First-principles data

the HfMo2(100)/ScAs(100) interface was studied in r2SCAN+rVV10, where its ideal work of separation equals 2.85 J/m², its shortest nearest-neighbour distance across the interface equals 2.67 Å and its contact potential difference Φ(HfMo2) − Φ(ScAs) equals -0.53 eV.